Computed values

With r2SCAN, we obtain for FeSi3 (P21/m) a NN Fe–Si separation of 2.24 Å. Calculations on TaMnPd14 (P4/mmm) with r2SCAN yield a NN Ta–Pd separation of 2.72 Å, a shortest Pd–Pd distance of 2.73 Å and a NN Mn–Pd separation of 2.74 Å. With r2SCAN+rVV10, we obtain for monoclinic In₃SbS₆ (#11) a NN In–S separation of 2.48 Å and a NN Sb–S separation of 2.52 Å. Calculations on CrMnB (Fddd) with r2SCAN yield a shortest B–B distance of 2.12 Å, a NN Mn–B separation of 2.18 Å and a NN Cr–B separation of 2.20 Å. With r2SCAN+rVV10, we obtain for rhombohedral Rb₄BiNp₃S₈ (#166) a NN Np–S separation of 2.84 Å, a NN Bi–S separation of 2.86 Å and a NN Rb–S separation of 3.30 Å. Calculations on monoclinic NaTl₂ScCl₆ (#14) with r2SCAN+rVV10 yield a NN Sc–Cl separation of 2.48 Å, a NN Na–Cl separation of 2.71 Å and a NN Tl–Cl separation of 3.20 Å. Calculations on orthorhombic Sr₃Mg₈Zn₃ (#71) with r2SCAN yield a NN Mg–Zn separation of 2.77 Å, a NN Sr–Zn separation of 3.39 Å and a NN Sr–Mg separation of 3.47 Å. Calculations on tetragonal Ca₃InGa₂ (#123) with r2SCAN yield a NN Ca–Ga separation of 3.16 Å and a NN Ca–In separation of 3.31 Å. With r2SCAN+U, we obtain for NiCr2V3(PO4)6 (P1) a NN P–O separation of 1.48 Å, a NN V–O separation of 1.83 Å, a NN Ni–O separation of 1.96 Å and a NN Cr–O separation of 2.01 Å. With r2SCAN, we obtain for monoclinic Na₉AcSi₄S₁₂ (#5) a NN Si–S separation of 2.11 Å, a NN Na–S separation of 2.79 Å and a NN Ac–S separation of 2.99 Å. Calculations on tetragonal Ni₅RuZn₄ (#123) with r2SCAN yield a NN Ni–Zn separation of 2.49 Å and a NN Ni–Ru separation of 2.55 Å. Calculations on tetragonal ZrPd₆Ag (#123) with r2SCAN yield a shortest Pd–Pd distance of 2.80 Å, a NN Zr–Pd separation of 2.80 Å and a NN Pd–Ag separation of 2.81 Å. With r2SCAN, we obtain for BaPt2In5 (Immm) a NN Pt–In separation of 2.62 Å and a NN Ba–Pt separation of 3.65 Å. Calculations on PuHfF7 (P21) with r2SCAN yield a NN Hf–F separation of 1.99 Å and a NN Pu–F separation of 2.28 Å. With r2SCAN, we obtain for Cs3AsO4 (Pnma) a NN As–O separation of 1.70 Å and a NN Cs–O separation of 2.90 Å. With r2SCAN+rVV10, we obtain for monoclinic NbOIBr₂ (#5) a NN Nb–O separation of 1.80 Å, a NN Nb–Br separation of 2.45 Å and a NN Nb–I separation of 2.66 Å. With r2SCAN, we obtain for Ba2Eu2Cu2Ti2O11 (P4/mmm) a NN Ti–O separation of 1.87 Å, a NN Cu–O separation of 1.96 Å, a NN Eu–O separation of 2.44 Å and a NN Ba–O separation of 2.77 Å. With r2SCAN, we obtain for orthorhombic Y₂GaSi (#38) a NN Ga–Si separation of 2.53 Å, a NN Y–Ga separation of 3.01 Å and a NN Y–Si separation of 3.01 Å. Calculations on orthorhombic Co₂Ni₅Cu (#71) with r2SCAN yield a NN Co–Ni separation of 2.32 Å and a shortest Cu–Cu distance of 2.43 Å. Calculations on monoclinic NaLiIn₂I₄ (#10) with r2SCAN+rVV10 yield a NN Li–I separation of 3.08 Å, a NN Na–I separation of 3.16 Å and a NN In–I separation of 3.42 Å. With r2SCAN, we obtain for orthorhombic Ca₂ZnP (#38) a NN Zn–P separation of 2.57 Å, a NN Ca–P separation of 3.02 Å and a NN Ca–Zn separation of 3.04 Å. Calculations on orthorhombic CsCaAlF₆ (#74) with r2SCAN yield a NN Al–F separation of 1.80 Å, a NN Ca–F separation of 2.21 Å and a NN Cs–F separation of 3.01 Å. Calculations on triclinic C₃₁H₁₆BF₁₃N₂ (#1) with r2SCAN+rVV10 yield a NN C–H separation of 1.08 Å, a NN C–F separation of 1.33 Å, a NN C–N separation of 1.35 Å, a NN B–F separation of 1.38 Å and a shortest C–C distance of 1.38 Å. Calculations on CaTi4O8 (C2/m) with r2SCAN+U yield a NN Ti–O separation of 1.96 Å and a NN Ca–O separation of 2.40 Å.